First-principles data

Calculations on the AcTlSe2(11-20) surface (space group R-3m, rhombohedral) (11.3 Å film) with HSE06 yield an ionization potential (IP) of 4.4 eV. With r2SCAN, we obtain for the (10-11) surface of CdO (space group P63/mmc) (8.2 Å film) an ionization potential (IP) of 6.1 eV. With PBEsol, we obtain for the (010) surface of Cs2TlAs (space group Amm2) (11.2 Å film) an ionization potential (IP) of 2.0 eV. With vdW-DF3-opt1, we obtain for the RbKAuAs(110) surface (space group Ama2, orthorhombic) (4.9 Å film) an ionization potential (IP) of 2.6 eV. Calculations on the (001) surface of Sr2Sc2O5 (space group C2/m) (11.1 Å film) with HSE06 yield an ionization potential (IP) of 6.2 eV. With r2SCAN, we obtain for the (101) surface of AuAlS2 (space group P42/m) (8.3 Å film) an ionization potential (IP) of 6.5 eV. Calculations on a sheet of Re2SSe3 (space group P-1) (1 layer) with r2SCAN+D3(BJ) yield an ionization potential (IP) of 5.5 eV. With TASK, we obtain for an atomically thin sheet of W2SeTe3 (space group P2_1/m, monoclinic) (1 layer) (remark: doubtful) an ionization potential (IP) of 4.8 eV. With HSE06+D3, we obtain for a sheet of ScOI (space group C2/m) (1 layer) an ionization potential (IP) of 6.4 eV. Calculations on the monoclinic TbHO2(010) surface (3.6 Å film) with HSEsol yield an ionization potential (IP) of 4.9 eV. Calculations on a sheet of InGa2Te3 with PBEsol yield an ionization potential (IP) of 5.0 eV. Calculations on an atomically thin sheet of SbS2 (space group C2/m, monoclinic) (2 layers) with r2SCAN+D3(BJ) yield an ionization potential (IP) of 5.0 eV. With HISS, we obtain for the MgZn5Se4Te2(10-10) surface (space group P31m, trigonal) (18.5 Å film) an ionization potential (IP) of 6.4 eV. With PBEsol+D3, we obtain for the LaPbO2Cl(001) surface (space group P2_1/m, monoclinic) (15.8 Å film) an ionization potential (IP) of 5.0 eV. With r2SCAN, we obtain for the (100) surface of BeCdSn2As4 (space group I-4) (14.5 Å film) an ionization potential (IP) of 4.9 eV. With HSE06, we obtain for the PbSnSSe(11-20) surface (space group R3m, rhombohedral) (8.4 Å film) (remark: doubtful: the cells may differ in a second way, such as a distortion that only some of them made, so their differences needn't come from the stated change) an ionization potential (IP) of 4.7 eV. With HSE06, we obtain for the (100) surface of InRhO3 (space group Pnma) (5.4 Å film) an ionization potential (IP) of 6.1 eV. With HSE06, we obtain for the RuTlF6(11-20) surface (space group R-3m, rhombohedral) (7.7 Å film) an ionization potential (IP) of 9.5 eV. With HISS, we obtain for the (110) surface of SrSbS2I (space group P21/m) (12.6 Å film) an ionization potential (IP) of 6.7 eV. Calculations on the YAgSnTe3(110) surface (space group P2_1/m, monoclinic) (7.6 Å film) with HSE06 yield an ionization potential (IP) of 5.3 eV. With r2SCAN, we obtain for the (101) surface of NaBeP (space group P4/nmm) (13.0 Å film) an ionization potential (IP) of 4.6 eV. With PBEsol+D3, we obtain for the RbSb2Se4(110) surface (space group P-1, triclinic) (10.6 Å film) an ionization potential (IP) of 4.4 eV. With HSE06, we obtain for the Cd3Zn2Se2Te3(010) surface (space group Imm2, orthorhombic) (8.7 Å film) an ionization potential (IP) of 5.7 eV. With HSE06, we obtain for the (110) surface of K2Pt (space group Fm-3m) (10.6 Å film) an ionization potential (IP) of 3.8 eV.